First-principles data

compound & space group & case & method & remark & result \\
\hline
reaction CH3C(O)OOH + SiH2(OH)(SnH3) → CH3COOH + SiH2(OH)(OSnH3) in aqueous solution & - & 1 M undissociated species in pure water, implicit solvent only & DLPNO-CCSD(T)/CBS//B3LYP-D4 plus ωB97M-V/SMD solvation & checked against only a few measurements & ΔrG(25 °C) -471.2 kJ mol⁻¹ \\
amorphous In-Ga-Zn oxide (In:Ga:Zn = 1:1:2) & - & O atom (bonded to 1 In, 1 Ga and 1 Zn; 3.12 Å from the defect) at interstitial H (charge +1; as a hydroxyl; nearest metals Zn at 2.3 Å, Ga at 2.4 Å, Ga at 2.7 Å, Zn at 2.9 Å and Zn at 3.1 Å) & HSE06 on r2SCAN geometries & such values missed their lab check; a learned potential made the glass; includes a lasting rearrangement of the glass & C_Q(¹⁷O) 4.35 MHz \\
IrSi(011) slab with one Ga atom substituted at the Ir site 0.8 Å below its Si-terminated surface & - & b < a < c setting, Ga relaxes off-site & RPBE on rescaled rev-vdW-DF2 geometries & the same calculation in rev-vdW-DF2 missed its lab check on pure metals; reference state: a whole plane shifted sideways, so it may depend on the slab's size & seg. energy (ref. like site at depth 3.5 Å, negative favors this site) -0.46 eV \\
V_N near the Si4O5N2/Si(001) interface & - & 2.1 Å deep in the a-Si4O5N2 layer measured from interface 1, bonded to 3 Si & HSE06 & one site in one model; the defect moves or rebonds away from this site; this method missed its lab check & one third of the trace of the 29Si hyperfine tensor A, atom with the most spin, charge state 0 -440.8 MHz \\
bare, unpassivated (-111) surface of the monoclinic polymorph of ZrO2 & - & surface Zr atom (bonded to 6 O, and to Br of the adsorbate; 1.3 Å below the adsorbate-free surface's top heavy atom) beside reacted HBr (split into Br (on Zr) and H (on O)), areal coverage of 0.75 per square nanometer & PBEsol ΔSCF on r2SCAN+rVV10 geometries & its lab check passed, but had no case like this; its calibration, in a metal, may not carry over; other products may be lower; less sure for a transition metal in a compound & Zr 3d5/2 BE (vs. E_vac of the adsorbate-free surface, one-point calibration to experiment) 186.44 eV \\
CCCC* → 2 C2* on Si-terminated TaSi2(10-12) & - & - & harmonic transition-state theory on rev-vdW-DF2 & this method missed its lab check on barriers & base-10 logarithm of the forward reaction rate constant in s⁻¹ at 200 °C -1.3; base-10 logarithm of the forward reaction rate constant in s⁻¹ at 300 °C 1.3; base-10 logarithm of the forward reaction rate constant in s⁻¹ at 400 °C 3.2; log10 of the reverse rate coefficient in s⁻¹ per surface site at 300 °C, for unit coverages of the reacting species 8.5 \\
W & No. 229 & freestanding (110) thin film (t = 4.04 nm), 18 monolayers, 300 K, transport along [001] & PBEsol + non-self-consistent spin-orbit coupling on rescaled r2SCAN geometries & not checked against measurements & width-normalised Sharvin conductance GSh/W 48.5 G₀/nm; G_ballistic/A 0.936 ×10¹⁵ S/m²; per-area ballistic conductance ratio (G/A)/(G/A)_bulk 1.05; CRTA conductivity divided by the bulk value at identical τ 0.953 \\
underdense amorphous InGaZnO4 of density 5.24 g/cm³ & - & In atom (with a share of the trapped electrons; neighbours O at 2.10, 2.12, 2.16 and 2.27 Å; nearest metal In at 2.67 Å; 4.92 Å from the defect) at interstitial H (charge -1; as a hydroxyl; nearest metals Ga at 2.6 Å, In at 2.7 Å, In at 2.7 Å, In at 2.9 Å and Zn at 3.0 Å) & r2SCAN & a learned potential made the glass; metals trap two of the electrons, and in HSE06 such forms are almost never as stable as charge +1; includes a lasting rearrangement of the glass & increase in s-electron count within the atomic sphere relative to the same atom without the defect 0.07 \\
CHCCHCHCCHC* dissociation into CCHCHCCHC* and CH* on Ru(10-11) & - & - & RPBE//rev-vdW-DF2 & not checked against measurements & reaction energy relative to isolated adsorbed species, without coadsorbate interactions -1.29 eV \\
the reaction CH3CHC(O)CHCCC* + O* → CH2CHC(O)CHCCC* + OH* on Ir(211) & - & - & harmonic transition-state theory on r2SCAN+rVV10//rev-vdW-DF2 & the same calculation in rev-vdW-DF2 missed its lab check on barriers & 200 °C forward rate constant per site at unit coverages, log10(k/s⁻¹) -8.3; 300 °C forward rate constant per site at unit coverages, log10(k/s⁻¹) -4.6; 400 °C forward rate constant per site at unit coverages, log10(k/s⁻¹) -2.0; log10 of the reverse rate coefficient in s⁻¹ per surface site at 300 °C, for unit coverages of the reacting species -7.5 \\
N on O's site in amorphous In-Zn oxide (In:Zn = 1:5) & - & at an O site originally bonded to Zn at 1.94 Å, Zn at 1.96 Å, Zn at 1.96 Å, Zn at 2.03 Å, Fermi level at the conduction band minimum, against ½N2 and ½O2 & HSE06 & a learned potential made the glass; not checked against measurements, and a related check on crystals missed; a single hole may be bound too weakly; one site in one model & ΔEf (charge 0) 4.93 eV \\
TiO2(110) (rutile, clean surface) & - & O atom (in ClMoO2; bonded to Mo, and to Ti of the surface) of the adsorbed product of the step MoO2Cl2 → MoO2Cl* + Cl*, areal coverage of 0.87 per square nanometer & r2SCAN on r2SCAN+rVV10 geometries & the product may have lower forms & Bader charge on O in the ground state -0.95 e; q_Bader(O) with the core hole (hole charge included) -0.65 e; ΔN_Bader of the adsorbate (core-hole state minus ground state, overestimates charge transfer) 0.45 \\
rutile TiO2 with 2 Ti replaced by Al and 1 oxygen vacancy in a supercell of 16 formula units & - & P1 configuration, lowest in energy of those found, (101) film with in-plane lattice 50% of the way from unstrained to SnO2-matched, ideal rutile setting & LDA & not checked against measurements; the rutile cell can't hold a distortion that may lower it; for one orientation of the dopants; undoped rutile TiO2 comes out much too soft; includes local shifts around the defects & mean Ti polar displacement ⟨ua⟩ 0.018 Å; average Ti polar off-centering along b 0.025 Å; avg. Ti polar shift ∥ c 0.042 Å \\
a free-standing (011) film of 8 cation layers cut from polar orthorhombic (Pca21) HfO2 & - & polar axis c, 1×2 cell, with 1 × (OH⁻ added on the positive face and H⁺ added on the negative face) per 74 Å² cell & r2SCAN+rVV10 & not checked against measurements & average bond length of 2-fold coordinated O at the negative polar surface 2.02 Å; mean net atomic charge from Bader analysis for oxygen bonded to 2 cations on the face at the negative end of the polarisation -1.27 e; average bond length of 3-fold coordinated O at the negative polar surface 2.11 Å; mean net atomic charge from Bader analysis for oxygen bonded to 3 cations on the face at the negative end of the polarisation -1.31 e; average M–(μ_2-OH) bond length at the P− surface 2.19 Å; average net Bader charge of 2-fold cation-coordinated OH at the negative polar surface -0.70 e \\
intermediate of the gas-phase ligand exchange Ir(C2H4)2Cp + AlH3 → IrH(C2H4)2 + AlH2Cp & - & singlet, both breaking and forming bonds present & ωB97X-D3(BJ) & - & Al–C distance (bond formed in the reaction) 1.98 Å; Mayer bond order for the aluminum–carbon bond established in the course of the reaction 1.19 \\
gas-phase electron-impact dissociative ionization e + SO3 → SO2⁺ + O + 2e & - & - & CCSD(T)//ωB97X-D3(BJ) & not checked against measurements & 0 K thermochemical threshold energy 15.73 eV \\
4H-SiC(0001) with all other sites capped by H & - & reaction C2H2(g) → C2H2* (addition to dangling bonds; one C atom bonds to the bare site) at a bare Si atom, next to an H-covered Si atom, in-plane cell area 0.98 nm² & transition-state theory on r2SCAN+rVV10 & this method missed its lab check on barriers & log10 of the number of barrier crossings per second per free site from the gas at 1 Torr, 1100 °C 4.3; log10 of the number of barrier crossings per second per free site from the gas at 1 Torr, 1350 °C 4.4; log10 of the number of barrier crossings per second per free site from the gas at 1 Torr, 1600 °C 4.4 \\
TiSi & No. 62 & H at a vacancy trap on the Si sublattice, H adjacent to 3 Ti & r2SCAN & - & H LVM energy (lowest of 3 modes, fixed host) 88 meV; H LVM energy (middle of 3 modes, fixed host) 106 meV; highest H vibrational frequency ħω in the rigid-lattice approximation 162 meV \\
Al_W substitutional defect in amorphous WN & - & site-averaged & r2SCAN & a learned potential made the glass & net atomic charge of Al from Bader analysis 2.40 e; QTAIM atomic volume of Al 4.2 Å³; on-site magnetic moment of Al 0.0 Bohr magnetons; distance between Al and the closest atom 1.89 Å \\
amorphous In-Ga oxide (In:Ga = 1:5) & - & O atom (bonded to 2 In and 1 Ga at 1.81 to 2.14 Å), defect-free, quenched sample 2 & LAK on r2SCAN geometries & such values missed their lab check; a learned potential made the glass & C_Q(¹⁷O) 4.60 MHz \\
bare Si0.5Ge0.5(100) in the p(2×2) buckled-dimer reconstruction & - & N atom (bonded to 2 C, and to Si of the surface) of intact adsorbed pyridine, areal coverage of 0.82 per square nanometer & r2SCAN ΔSCF on r2SCAN+rVV10 geometries & one random arrangement of the alloy; less sure, as electrons probably drifted into a level that the hole pulls down & N 1s BE (vs. E_vac of the adsorbate-free surface, one-point calibration to experiment) 405.34 eV \\
one Ir atom on defect-free freestanding single-layer 1T-SnS2 & - & - & rev-vdW-DF2 on r2SCAN+rVV10 geometries & not checked against measurements & permeation barrier across the sheet, referenced to the landing site 1.80 eV \\
initially bare α-quartz SiO2(0001), closed by siloxane bridges, after adsorbing 7.0 HCl per nm² & - & reaction HCl(g) → HCl(surface, split or whole), 1.44 nm² cell & RPBE//r2SCAN+rVV10 & not checked against measurements; a rebuilt layer, which a real surface needn't reach & ΔEr averaged over coverage from 0 to this value -0.29 eV; mean reaction energy between 4.9 nm⁻² and this coverage 0.03 eV \\
SiF3N(CH3)2 adsorbed on Si-terminated hexagonal MoSi2(10-11) & - & - & RPBE//rev-vdW-DF2 & the same calculation in rev-vdW-DF2 missed its lab check & Ead (negative = bound) 0.26 eV; formation energy with respect to gaseous CH4, NH3, SiH4, HF and H2 -1.39 eV \\
substitution of H2O in [Ni(H2O)6]²⁺ by I⁻ to give [NiI(H2O)5]⁺ in water & - & - & LC-ωPBE-D3(BJ)/SMD//B3LYP-D4 with no outer waters & the same calculation in ωB97M-V/SMD missed its lab check; the method's mean absolute error on like measurements is 8.8 log units & log10 of the stability constant at 25 °C 4.9 \\
amorphous Al2O3 film surface with an areal OH density of 7.2/nm² & - & reaction Mo(MeCp)(CO)2(NO) → Mo(MeCp)(CO)(NO)* + CO (Mo(MeCp)(CO)2(NO) = dicarbonyl(methylcyclopentadienyl)(nitrosyl)molybdenum) at a full inhibitor layer of bis(dimethylamino)dimethylsilane (bound by SiMe2(NMe2)2 + H* → SiC4H12N* + C2H7N; 1.8 per nm²), 1.11 nm² supercell & optB88-vdW//r2SCAN+rVV10 & not checked against measurements; one patch of a glass that a learned potential made; the slab has a lower form & reaction energy before product desorption, relative to the separated reactants 0.56 eV; ΔEr for non-interacting reactants going to non-interacting products 0.79 eV \\
w-ZnO with 4.17% Sn and 4.17% compensating vacancies on the cation sublattice & - & fully relaxed, single Zn44Sn2O48 SQS & r2SCAN+rVV10 & not checked against measurements & basal-plane static dielectric constant at fixed strain 8.95; static dielectric constant along c at fixed strain 11.47 \\
third transition state in the aqueous cleavage of the Si-N bond of Si(NHSiH3)2F-NHSiH3 (a cluster model of silicon nitride) by HF2⁻ with NH4⁺ & - & 3 further explicit waters, etchant at 1 mol/L, its parts already together, associative path; at this point: Si-N breaks & ωB97M-V/SMD//B3LYP-D4 & - & Wiberg bond index of the Si–N bond to the leaving group 0.13; IAO partial charge of the central Si 1.91 e; net atomic charge of the leaving N from IAO population analysis -0.99 e \\
a-InGaZnO (In:Ga:Zn = 3:1:1) & - & O atom (bonded to 2 In and 2 Zn; to 1 In, 1 Ga and 1 Zn without the defect; 2.91 Å from the defect) at interstitial H (charge -1; as a hydroxyl; nearest metals Zn at 2.3 Å, Zn at 2.4 Å, Ga at 2.5 Å, Ga at 2.6 Å and In at 2.6 Å) & HSE06 on r2SCAN geometries & such values missed their lab check; a learned potential made the glass; it may ionize in a larger cell; metals trap two of the electrons, and in HSE06 such forms are almost never as stable as charge +1 & C_Q(¹⁷O) -3.63 MHz \\
β-Si3N4 & No. 176 & germanium substitutional on silicon, charge -1, spin 1/2, about Cs symmetry, nucleus: N with 2 Si at 1.70 Å and 1 Ge at 1.88 Å, 1.88 Å from the atom with the most spin & HSE06 & this charge is never the stable one & ¹⁴N isotropic hyperfine coupling constant 20.3 MHz; ¹⁴N anisotropic hyperfine constant b (A∥ = a + 2b) 1.35 MHz; ¹⁴N NQCC -2.51 MHz; asymmetry of the EFG tensor 0.38; integrated spin magnetization in the atom's Voronoi volume 0.033 electrons; s-projected spin magnetization within the atom's PAW sphere 0.006 electrons \\
one Ni atom on free-standing monolayer 1T-SnS2 with two S vacancies, one in each face and as close as they can be & - & - & HSE06+rVV10 on r2SCAN+rVV10 geometries & the same calculation in r2SCAN+rVV10 missed its lab check & Eb at the lowest-energy site, relative to the free atom (positive = bound) 4.12 eV; saddle-point energy for passing through, measured from the free-atom limit -2.49 eV; ΔE_min (ref. adatom on pristine sheet) -0.79 eV; transition-state energy for passing through the sheet, relative to an adatom on the pristine sheet 0.85 eV \\
gaseous Nb(NtBu)(OH)2⁺ & - & cation of: (tert-butylimido)dihydroxoniobium & ωB97M-V//ωB97X-D3(BJ) & - & ground-state multiplicity 1 \\